{"formula": "amorphous MoO3 with 4.1 OH per nm² (a model of molybdenum's native oxide)", "case": "reaction Ru(tmm)(CO)3 → Ru(tmm)(CO)2* + CO (Ru(tmm)(CO)3 = tricarbonyl(trimethylenemethane)ruthenium) at a full inhibitor layer of (dimethylamino)trimethylsilane (bound by SiMe3(NMe2) + H* → SiC3H9* + C2H7N; 2.7 per nm²), 1.46 nm² cell", "xc": "r2SCAN+rVV10", "remark": "not checked against measurements; one patch of a glass that a learned potential made", "shift of the transition-state energy by the inhibitor, inhibited less uninhibited surface, each at its best site [eV]": 0.74}
{"formula": "clean distorted cubic-phase TaN(100)", "case": "MoO2Cl2 adsorbed on a full inhibitor layer of aniline (bound by aniline → C6H6N* + ½ H2; 3.9 per nm²), 1.54 nm² cell", "xc": "r2SCAN+rVV10", "remark": "the adsorbed precursor is ionized, so this holds only at about one per cell; the ideal slab's distortion is peculiar to this cell", "d(Mo_mol···H_inh), shortest [Å]": 2.99, "height of the precursor Mo atom above the topmost heavy atom of the undisturbed layer [Å]": 0.9, "net QTAIM (Bader) charge of the adsorbed species [e]": -0.85}
{"formula": "clean tungsten (110) surface", "case": "dimethylbis(methylcyclopentadienyl)hafnium adsorbed on a full inhibitor layer of butanethiol (bound by BuSH → C4H9S* + ½ H2; 6.1 per nm²), 1.48 nm² cell", "xc": "transition-state theory on optB88-vdW//r2SCAN+rVV10", "remark": "not checked against measurements; with estimated vibrations", "log10[k_des,mol (s⁻¹)] at 150 °C": 11.6, "log10[k_des,mol (s⁻¹)] at 250 °C": 12.9}
{"formula": "aminated m-HfO2(001) with 3.8 bridging NH2/nm² and 3.8 bridging OH/nm²", "case": "reaction HfCl4 → HfCl3* + Cl*, 1.06 nm² cell, gas at 10 Pa", "xc": "transition-state theory on ωB97M-V//r2SCAN+rVV10", "remark": "r2SCAN+rVV10 missed its lab check on sticking probabilities; a lower path may exist; the product can fall back, so it assumes a further step that takes 1 s; the slab has a lower form; with estimated vibrations", "log10 of the site-normalised net rate (s⁻¹) at 150 °C, parallel reactions not considered": -7.6, "log10 of the site-normalised net rate (s⁻¹) at 250 °C, parallel reactions not considered": -5.4, "log10 of the site-normalised net rate (s⁻¹) at 350 °C, parallel reactions not considered": -4.6, "log10 of the site-normalised net rate (s⁻¹) at 450 °C, parallel reactions not considered": -4.0}
{"formula": "bare TiN(100)", "case": "reaction RuCpEt(CO)2 → Ru(C5H5)(CO)2* + Et* (RuCpEt(CO)2 = dicarbonyl(cyclopentadienyl)(ethyl)ruthenium) at a full inhibitor layer of acetylacetone (enol) (bound by Hacac → C5H7O2* + ½ H2; 3.4 per nm²), less one molecule per cell,, 1.78 nm² cell, gas at 10 Pa", "xc": "transition-state theory on r2SCAN+rVV10", "remark": "not checked against measurements; its electronic state is in doubt; the product can fall back, so it assumes a further step that takes 1 s; with estimated vibrations", "log10 of the site-normalised net rate (s⁻¹) at 150 °C, parallel reactions not considered": -5.5, "log10 of the site-normalised net rate (s⁻¹) at 250 °C, parallel reactions not considered": -4.7, "log10 of the site-normalised net rate (s⁻¹) at 350 °C, parallel reactions not considered": -5.9}
{"formula": "clean ruthenium (0001) surface", "case": "reaction HfCp2Me2 → Hf(C5H5)Me2* + C5H5* (HfCp2Me2 = bis(cyclopentadienyl)dimethylhafnium) at a full inhibitor layer of bis(dimethylamino)dimethylsilane (bound by SiMe2(NMe2)2 → SiC6H17N2* + ½ H2; 1.9 per nm²), less one molecule per cell,, 1.57 nm² cell", "xc": "optB88-vdW//r2SCAN+rVV10", "remark": "not checked against measurements; an unconfirmed saddle", "transition-state energy relative to the separated reactants [eV]": -0.17, "energy barrier with respect to the adsorbed state [eV]": 1.05}
{"formula": "amorphous SiO2 with 4.1 OH per nm²", "case": "trihydrido(trimethylamine)aluminium adsorbed on a full inhibitor layer of (dimethylamino)trimethylsilane (bound by SiMe3(NMe2) + H* → SiC3H9* + C2H7N; 2.8 per nm²), less one molecule per cell,, 1.45 nm² cell", "xc": "transition-state theory on optB88-vdW//r2SCAN+rVV10", "remark": "not checked against measurements; one patch of a glass that a learned potential made; the slab has a lower form; with estimated vibrations", "activation energy of non-dissociative desorption at 250 °C (Arrhenius) [eV]": 0.72, "log10[k_des,mol (s⁻¹)] at 150 °C": 7.8, "log10[k_des,mol (s⁻¹)] at 250 °C": 9.5, "log10[k_des,mol (s⁻¹)] at 350 °C": 10.6}
{"formula": "clean copper (111) surface", "case": "reaction RuO4 → RuO3* + O* at a full inhibitor layer of butyl(dimethylamino)dimethylsilane (bound by SiMe2(nBu)(NMe2) → SiC8H20N* + ½ H2; 1.3 per nm²), 1.48 nm² cell", "xc": "r2SCAN+rVV10", "reacting Ru-O distance at the transition state [Å]": 2.95, "reacting Ru-Cu distance at the transition state [Å]": 2.80, "reacting O-Cu distance at the transition state [Å]": 1.85}